Simulation summary

ligand-transfer intermediate in the gas-phase reaction MoCl4 + Al(CH3)3 → Mo(CH3)Cl3 + Al(CH3)2Cl, on the triplet surface, with both reactant-side and product-side bonds by ωB97X-V => length of the additional Mo-Al bond between the two reactants 2.68 Å, Mayer bond order for the additional inter-reactant Mo-Al bond 0.21, length of the additional Mo-C bond between the two reactants 2.60 Å, Mayer bond order for the additional inter-reactant Mo-C bond 0.36, Σq_Hirshfeld (atoms of reactant 1) -0.15 e, fragment spin population of reactant 1 1.93